Q: What does RPBE//r2SCAN+rVV10 give for the reaction AlMe3 → AlMe2* + Me* (dissociative adsorption) on pristine Au(111) surface (periodic surface cell, 1.16 nm²) (remark: not checked against measurements)?
A: The binding energy before reaction (negative if bound) is 0.51 eV and the E(product) − E(separated reactants) is 0.29 eV.

Task: estimate the transition-state theory on RPBE with PBEsol's prefactor result for a single W adatom on Mo(110) with Cr in a quarter of its top layer (remark: not checked against measurements; the added element's arrangement is assumed; the prefactor is assumed, and may be tenfold off).
Answer: exchange rate per path with a surface atom at 25 °C 3.9e-20 s⁻¹, exchange rate per path with a surface atom at 100 °C 8.9e-14 s⁻¹, exchange rate per path with a surface atom at 250 °C 1.6e-06 s⁻¹ and exchange rate per path with a surface atom at 400 °C 0.016 s⁻¹